r2SCAN+U run on scheelite WSrO4 (I41/a, #88) finished: formation energy per atom = -2.83 eV per atom [expt.: formation enthalpy = -393 kcal/mol (298 K)]
HSE run on BaSr2MgSi2O8 (P-3m1) finished: formation energy per atom = -3.09 eV per atom
r²SCAN run on NaSCN (Pnma, #62) finished: formation energy per atom = -0.45 eV per atom [expt.: formation enthalpy = -41.73 kcal/mol (thiocyanate, 298 K)]
r²SCAN run on NiMgP (Pnma, #62) finished: formation energy per atom = -0.65 eV per atom
r²SCAN run on MoNb2B2 (P4/mbm, #127) finished: formation energy per atom = -0.72 eV per atom
r2SCAN+rVV10 run on KAgZrTe3 (Cmcm) finished: formation energy per atom = -0.91 eV per atom
r²SCAN run on Sr2RhO3 (Immm) finished: formation energy per atom = -2.29 eV per atom
r²SCAN run on ScNdSi (I4/mmm, #139) finished: formation energy per atom = -0.71 eV per atom
r²SCAN run on InMgF5 (C2/c, #15) finished: formation energy per atom = -3.12 eV per atom
r²SCAN run on ZrCu2Te3 (C2/m, #12) finished: formation energy per atom = -0.61 eV per atom
HSE06+D3 run on stannite CuZn2InS4 (I-42m) finished: formation energy per atom = -0.79 eV per atom
B3LYP run on Al2CaO4 (P21/m, #11) finished: formation energy per atom = -3.38 eV per atom [expt.: Al2CaO4 (amorphous): formation enthalpy = -550 kcal/mol]
r²SCAN run on Sc2InS4 (C2/m) finished: formation energy per atom = -1.70 eV per atom
rev-vdW-DF2 run on Bi2O2(C4O4) (P-1), no spin finished: formation energy per atom = -0.86 eV per atom
r2SCAN+U run on GeVO4 (I41md, #109) finished: formation energy per atom = -2.20 eV per atom
r²SCAN run on Ta2BiO6F (Imma, #74) finished: formation energy per atom = -2.70 eV per atom
r²SCAN run on MoSc3B7 (Cmcm, #63) finished: formation energy per atom = -0.79 eV per atom
r²SCAN run on Al5Pt3Th2 (Cmc21, #36) finished: formation energy per atom = -1.03 eV per atom
r2SCAN+rVV10 run on AlCuSiSe4 (I-4, #82) finished: formation energy per atom = -0.64 eV per atom
r²SCAN run on PbCa2O4 (Pbam, #55) finished: formation energy per atom = -2.36 eV per atom
r²SCAN run on Heusler InAu2Y (Fm-3m, #225) finished: formation energy per atom = -0.77 eV per atom
r²SCAN run on Ru2LiSi (Fm-3m, #225) finished: formation energy per atom = -0.34 eV per atom
r²SCAN run on Ag2Au2In (C2/c) finished: formation energy per atom = -0.13 eV per atom
r²SCAN run on BiPd2Te (P-6m2, #187) finished: formation energy per atom = -0.35 eV per atom
r²SCAN run on Al10Re2Th (Cmcm, #63) finished: formation energy per atom = -0.38 eV per atom
r²SCAN run on TlIn2GaTe4 (I222) finished: formation energy per atom = -0.42 eV per atom
r²SCAN run on MgBi6O12 (R-3, #148) finished: formation energy per atom = -1.22 eV per atom
r²SCAN run on Sc2Ba2O5 (Pbam, #55) finished: formation energy per atom = -3.42 eV per atom
r²SCAN run on ReCrSrO6 (P312, #149) finished: formation energy per atom = -2.35 eV per atom
r²SCAN run on Sc5P4S (I4/m, #87) finished: formation energy per atom = -1.83 eV per atom
r2SCAN+rVV10 run on chalcopyrite AgGaSe2 (I-42d) finished: formation energy per atom = -0.51 eV per atom [expt.: formation enthalpy = -239.4 kJ/mol (298 K, EMF)]
r2SCAN+U run on NiHg2TeO6 (R-3, #148) finished: formation energy per atom = -0.91 eV per atom